| formula | space group | case | theory | remark | result |
|---|---|---|---|---|---|
| Sc3Ga2AlN6 | Cm | at 8 GPa | r2SCAN+D3(BJ) | - | calculated minimum vertical band gap 2.575 eV |
| ordered Sc0.75In0.25N | Pm-3m, No. 221 | ε_biax = -2.4% in the (001) plane, all other strains zero | GGA-PBE | doubtful | static k value 61.3 |
| Ge3Si3N8 | Pm | - | LDA | - | calculated bandgap energy 3.37 eV |
| CoZnO2 | Cm, No. 8 | - | rigid-ion Morse (force field) | - | atomic volume 11.8 Å^3/atom |